Computed values

VMoN$_2$ [P$\bar{6}$m2] by LDA -> density of states within about 0.2 eV of the Fermi energy 0.481 states/eV per atom, average Fermi velocity 4.174 10⁵ m/s
Ba$_4$SnPbO$_8$ [P2/m] by PBE -> compression modulus 84 GPa
InGaAlAs$_3$ [Imm2], (010)-oriented surface, thickness t = 6.2 Å by PBEsol (remark: doubtful: it includes the strain energy of another functional's geometry) -> surface energy per unit area 0.71 J m-2
Fe2Co5 [C2/m] by MACE-MPA-0 (machine-learned potential) -> compression modulus 157 GPa
AuAg$_9$In$_2$ [P4/mmm], Pb$_\text{In}$, sublattice concentration 1/4 by PBEsol (remark: doubtful) -> substitution energy E$_{sub}$ 0.77 eV
HfGeSi$_4$N$_8$ [I$\bar{4}$], neutral O$_\text{i}$, 28-atom host supercell by HSE06@PBE -> calculated widest DOS gap near the Fermi level E$_F$ 3.966 eV, calculated HOMO-LUMO gap 3.966 eV
V6FeNi [Pm-3], Ga substituting for Fe, 1 in 4 by PBE -> density of states within about 0.4 eV of the Fermi energy 1.137 states/eV per atom
VFe, (110)-oriented film, roughly 10 angstroms thick by PBE (remark: doubtful) -> density of states within about 0.2 eV of the Fermi energy 1.140 states/eV per atom, spin polarization P close to the Fermi level 24.23 %, largest local spin magnetic moment μ$_{spin}$ 1.194 Bohr magnetons
Zr$_4$CN$_3$ [C2/m] by rVV10 (remark: doubtful: it includes the strain energy of another functional's geometry) -> formation energy per atom -1.59 eV/atom
Ca2TiSnO6 [P4/mmm] by vdW-DF-C09 -> calculated E$_g$ 3.01 eV
Hf$_2$Zr$_2$CN$_3$ [R3m], O$_\text{N}$ (next to 3 Hf and 3 Zr), sublattice concentration 1/12 by PBE -> density of states within about 0.4 eV of the Fermi energy 0.283 states/eV per atom
MgCd2S3 [I-4m2], Sb substituting for S (next to 4 Cd), 1 in 15 by PBEsol0 (remark: doubtful) -> calculated widest DOS gap near the Fermi level E$_F$ 1.409 eV
Ti$_3$Nb$_2$N$_5$ [Immm] by r2SCAN+rVV10 -> density of states within about 0.2 eV of the Fermi energy 0.433 states/eV per atom
ordered PbS$_{0.5}$Se$_{0.5}$ [R$\bar{3}$m], (11$\bar{2}$0)-oriented surface, thickness t = 8.5 Å by HSE06 -> IP 5.03 eV
Lu$_2$PBi [R$\bar{3}$m], (11$\bar{2}$0)-oriented surface, thickness t = 6.0 Å by PBEsol -> density of states within about 0.2 eV of the Fermi energy 0.563 states/eV per atom
ordered Hf$_{0.5}$Zr$_{0.5}$N [I4$_1$/amd], (001)-oriented surface, thickness t = 9.0 Å by PBE -> density of states within about 0.2 eV of the Fermi energy 0.410 states/eV per atom
ordered Al$_{0.5}$Ga$_{0.5}$As [Cm], Ge$_\text{Ga}$ (site 1 of 3), 16.7% Ge substitution by PBEsol -> calculated widest DOS gap near the Fermi level E$_F$ 0.290 eV, calculated HOMO-LUMO gap 0.000 eV
GaTeCl [Pnnm], nanosheet, 2 ML by PBE+D3(BJ) -> energy of cleavage 0.27 J m-2
4H-ZnS [P63mc], As substituting for S (site 2 of 2), 1 in 16 by PBEsol (remark: doubtful: the moment doesn't fit the electron count, so bands are partly filled on this k-mesh) -> total spin magnetic moment of the cell 0.564 Bohr magnetons, largest local spin magnetic moment μ$_{spin}$ 0.141 Bohr magnetons
AgBi$_2$S$_3$Br [P2$_1$/m], (010)-oriented surface, thickness t = 8.0 Å by PBE+D3(BJ) -> E$_{vac}$ − E$_{CBM}$ 4.38 eV
C14 SrMg$_2$, (10$\bar{1}$0)-oriented surface, thickness t = 11.1 Å by PBE -> electron work function 2.77 eV
YLuTa$_2$O$_8$ [C2] by PBEsol -> calculated widest DOS gap near the Fermi level E$_F$ 3.925 eV, calculated HOMO-LUMO gap 3.925 eV
CaCl2, (111) film, about 8 Å thick by PBEsol -> IP 7.34 eV
Hf$_2$WTiC$_4$ [C2/m], neutral Ti$_\text{Hf}$, vs. pure elements, 32 atoms/cell by PBE -> formation energy E$_f$ 0.18 eV